Simulation summary

| Compound | Case | Theory | Remark | Result |
|---|---|---|---|---|
| free-standing (100) slab of monoclinic (P21/c) HfO2 with 6 cation layers | each surface carrying 2 added H2O per 27 Å² | r2SCAN on r2SCAN+rVV10 geometries | not checked against measurements; sensitive to the arrangement of H | magnitude of the difference between its faces' vacuum levels 0.00 eV |
| free-standing (-111) slab of monoclinic (P21/c) Hf0.5Zr0.5O2 with 5 cation layers | 3 NH3 adsorbed on each side of the slab per 44 Å² cell, alternating Hf and Zr cation planes | r2SCAN+rVV10 | not checked against measurements; sensitive to the arrangement of H | magnitude of the difference between its faces' vacuum levels 0.03 eV; change in ionisation energy from the bare film (from the bulk band edge, mean of both faces) -2.66 eV |
| free-standing (010) slab of monoclinic (P21/c) ZrO2 with 6 cation layers | each surface carrying 1 added HCl per 27 Å² | r2SCAN+rVV10 | not checked against measurements; sensitive to the arrangement of H | magnitude of the difference between its faces' vacuum levels 0.00 eV; change in ionisation energy from the bare film (from the bulk band edge, mean of both faces) 0.29 eV |